Calculated properties

Within PBEsol, Ca₃W₂P₆ (#139) is found to have a lowest zone-centre optic mode frequency (negative when imaginary) of -169.7 cm-1. NaK₃TiS₄ (#215) was studied in PET-MAD-S 1.6 (machine-learned potential), where its lowest zone-centre optic mode frequency (negative when imaginary) equals -79.57 cm-1. Mg₃Hf₄Zr₂ (#2) (external pressure of 3 GPa) was studied in PET-MAD-S 1.6 (machine-learned potential), where its lowest zone-centre optic mode frequency (negative when imaginary) equals 75.07 cm-1. Within PBEsol, Sr2ZrSnO6 (Pm) is found to have a lowest zone-centre optic mode frequency (negative when imaginary) of 55.09 cm-1. Hg3ZnS4 (I-42m) was studied in PBEsol, where its lowest zone-centre optic mode frequency (negative when imaginary) equals 29.23 cm-1. Co₃Si (#194) (uniaxial [0001] strain of -1.2%) was studied in HISS, where its lowest zone-centre optic mode frequency (negative when imaginary) equals -66.19 cm-1. Within r2SCAN, Be2CdZn3Te6 (P3m1) (+1.5% shear strain between [1-100] and [11-20]) is found to have a lowest zone-centre optic mode frequency (negative when imaginary) of 25.01 cm-1, a mean electronic dielectric constant ε_∞ of 7.478 and a long-wavelength refractive index n_∞ averaged over polarisation directions of 2.735. KSeO₂H (#11) (in the unit cell of KSeO₂F) was studied in PBEsol, where its lowest zone-centre optic mode frequency (negative when imaginary) equals 55.94 cm-1. TaCu2 (I4/mmm) was studied in HSE06, where its lowest zone-centre optic mode frequency (negative when imaginary) equals 139.3 cm-1. FrAgHgS₂ (#119) was studied in PET-MAD-S 1.6+D3(BJ) (machine-learned potential), where its lowest zone-centre optic mode frequency (negative when imaginary) equals 39.61 cm-1. Pb₂S₃ (#12) was studied in rVV10, where its lowest zone-centre optic mode frequency (negative when imaginary) equals 28.37 cm-1. Pt2Mo-type VNi2 (Immm) (-2.4% biaxial strain in the (001) plane, other dimensions held) was studied in PET-OMAD-S (machine-learned potential), where its lowest zone-centre optic mode frequency (negative when imaginary) equals 205.0 cm-1.